With ωB97X-D3(BJ), we obtain for the gas-phase protonolysis TS for GeCl<sub>4</sub> + N<sub>2</sub>H<sub>4</sub> → GeCl<sub>3</sub>NHNH<sub>2</sub> + HCl (reaction path with spin multiplicity 1) an interatomic distance R(Ge-Cl) of the cleaving bond of 3.12 Å, a Mayer bond order of the breaking Ge–Cl bond of 0.22, an interatomic distance R(H-N) of the cleaving bond of 1.15 Å, a Mayer bond order of the breaking H–N bond of 0.62, a r(Ge–N) for the bond being formed of 1.91 Å and a Mayer bond order (MBO) of the Ge–N bond being formed of 0.91.